Calculated properties

bare Ni(111) substrate, ordered monolayer of the thiol C11H24S (R-SH → RS* + ½ H2, R = undecyl), grafting density 4.81 molecules/nm², 1 per simulation cell; rev-vdW-DF2; number of gauche bonds in the tails 0 per cell; mean number of bonds to the surface 3 per molecule; mean bond length from the molecule's S to the surface's Ni 2.24 Å
H/Ge(110) at a coverage of one H on every top-layer Ge atom, etch step (*Ge)(*GeH)2Ge• + FNO(g) → (*Ge)(*GeH)2GeF + NO(g) (the dangling bond taking F from FNO), simulation box with 1.36 nm² in-plane area; r²SCAN+rVV10; change in the cell's outward dipole (after the step, with any gaseous product gone, from the surface before the step) -0.14 e Å